Computed values

transition-state theory on HSE06-D3(BJ)//r²SCAN+rVV10 with a ωB97M-V cluster correction run on α-cristobalite SiO2(101) at a hydroxyl coverage of 4.9 nm⁻² (one OH per silanol Si), reaction O-SiMe2Cl* + NH3 → O-SiMe2(NH2)* + HCl (co-reactant's ligand exchange; following O-H* + SiMe2Cl2 → O-SiMe2Cl* + HCl; the grafted Si is bonded to one O of the surface), 1.63 nm² cell (remark: r2SCAN+rVV10 missed its lab check on barriers; a higher saddle may lie on the way; the products lie above the transition state) finished: base-10 log of the elementary-step rate constant, in s⁻¹, from the adsorbed initial state at 300 °C = 3.5, base-10 log of the elementary-step rate constant, in s⁻¹, from the adsorbed initial state at 400 °C = 4.7